DFT results

According to r2SCAN+rVV10, neptunium-237 Mössbauer spectra of cesium lanthanum neptunium telluride Cs$_3$LaNp$_2$Te$_6$ in C2/m, no. 12 has a Np isomer shift relative to NpAl$_2$ of 25 mm/s.
At the DFT-r2SCAN level, Nb$_2$Na$_2$O$_5$Cl$_2$ in I4/mmm, no. 139 shows an E above hull of 44 meV per atom, an energy of cohesion of 5.45 eV per atom and a crystallographic density D$_x$ of 3.63 g/cm³.
According to r2SCAN+rVV10, intermetallic CaIn$_2$Bi$_2$ in I4/mmm, no. 139 has a NN In–In separation of 3.03 Å, a NN Bi–Bi separation of 3.06 Å and a distance between the nearest calcium and bismuth atoms of 3.39 Å.
According to DFT-r2SCAN, Mn3Ta2Se8 in Pbam has a C$_{44}$ of 13.1 GPa, a C$_{55}$ of 14.9 GPa and a C$_{66}$ of 24.8 GPa.
At the r2SCAN+U level, BaMn2O4 in P21/m shows a distance between the nearest manganese and oxygen atoms of 1.90 Å and a distance between the nearest barium and oxygen atoms of 2.56 Å.
According to r2SCAN+U+rVV10, MnHoCsCl₆ in P312 has a volume of 33.1 A^3/atom.
At the DFT-r2SCAN level, the strontium indium germanide Sr$_2$In$_3$Ge in Pmm2, no. 25 shows an In 5s orbital occupancy per atom of 1.1, a band center ε_5s − E$_F$ of occupied In states of -6.15 eV, an In 5p orbital occupancy per atom of 2.6, a band center ε_5p − E$_F$ of occupied In states of -2.36 eV, a Ge 4s orbital occupancy per atom of 1.4 and a band center ε_4s − E$_F$ of occupied Ge states of -8.75 eV.
At the r2SCAN+rVV10 level, the barium actinium gallium sulfide BaAcGaS$_4$ in P2$_1$/m, no. 11 shows an average electron effective mass of 0.66 m₀.
According to DFT-r2SCAN, the lithium cerium hafnium sulfide LiCe$_2$HfS$_5$ in Cmc2$_1$, no. 36 has an absolute value of the nuclear quadrupole coupling constant of hafnium of 1147 MHz and a position of the highest-frequency peak in the hafnium NQR spectrum of 246 MHz.
At the DFT-r2SCAN level, the 119Sn Mössbauer spectrum of LiGdPdSn in F-43m shows a tin isomer shift referenced to SnO$_2$ or CaSnO$_3$ of 1.55 mm/s, a nuclear quadrupole splitting of Sn of 0.01 mm/s, a principal EFG component V$_{zz}$ at the Sn site of -0.067 ×10²¹ V/m² and an EFG asymmetry parameter η at the Sn site of 0.00.
According to DFT-r2SCAN, intermetallic Ag$_7$Zn$_5$In in Imm2, no. 44 has an intensity reflection coefficient at 450 nm of 78 %, an intensity reflection coefficient at 550 nm of 78 %, an intensity reflection coefficient at 633 nm of 79 % and an intensity reflection coefficient at 650 nm of 79 %.
According to DFT-r2SCAN, intermetallic La$_3$Rh$_2$ in P$\bar{3}$m1, no. 164 has a real part ε$_1$ of the complex permittivity for 633 nm light of 4.1 and an imaginary permittivity ε″ at 633 nm of 19.
According to r2SCAN+rVV10, C$_{14}$H$_{10}$Cl$_4$FeO$_2$S$_7$ in P$\bar{1}$, no. 2 has a computed smallest valence-to-conduction band separation at the same k-point of 0.50 eV.
According to DFT-r2SCAN, Fe$_2$Mn$_2$Ti$_2$GeSi in P$\bar{4}$m2, no. 115 has a Drude plasma frequency of 2.92 eV, a Fermi velocity v$_F$ (rms) of 2.78 ×10⁵ m/s, a ρ$_{0λ}$ product of 17.4 ×10⁻¹⁶ Ω m², a minimum plasma frequency of 2.73 eV, an ω$_p$,max of 3.00 eV and a product of bulk resistivity and mean free path (ρ$_{0λ}$) along the optimal axis of 16.9 ×10⁻¹⁶ Ω m².
According to DFT-r2SCAN, intermetallic CaNiGa$_2$ in Cmcm, no. 63 has a G of 38.6 GPa, an elastic modulus of 97.1 GPa, a Poisson's ratio of 0.26, a crystallographic density D$_x$ of 5.50 g/cm³, a modulus of hydrostatic compression of 63.2 GPa and a universal anisotropy factor A$_U$ of 0.68.
According to DFT-r2SCAN, intermetallic FeCuZn in I4mm, no. 107 has a D(E$_F$) of 0.44 per eV per atom.